Task: estimate the vdW-DF3-opt2 result for AgTa2Br12 (space group P-1).
Answer: formation energy -1.05 eV/atom

Q: What does DFT-PBEsol give for HfGeS4 (space group I4_1/a)?
A: The single-crystal elastic constant C44 is 31.21 GPa, the Poisson's ratio (Voigt–Reuss–Hill average) is 0.325, the polycrystalline longitudinal elastic wave velocity vl is 5.303 km s⁻¹, the transverse elastic wave velocity in the polycrystal is 2.701 km s⁻¹ and the Debye temperature from elastic constants is 338.5 K.

Q: What does DFT-HSE06 give for ZnLaGe2Si (space group I4mm)?
A: The computed E_gap is 0.00 eV.

Q: What does DFT-HSE06 give for Ti3NbGa2N2 (space group P3m1)?
A: The computed E_gap is 0.00 eV.

Q: What does DD-r2SCANH give for KHI2 (space group I4/mcm)?
A: The computed min. direct gap is 6.066 eV.

Task: estimate the DFT-r2SCAN result for Li3H3P2 (space group Pm).
Answer: reciprocal of the direction-averaged inverse hole effective mass 0.694 m_0

Task: estimate the DFT-HSE06 result for WRu2Ni (space group P4/mmm) (+2% uniaxial strain along [001], other dimensions held).
Answer: computed E_gap 0.00 eV

Q: What does DFT (LDA) give for SnGa2Cu2 (space group P-3m1)?
A: The DOS within ~0.2 eV of EF is 0.335 states/eV per atom.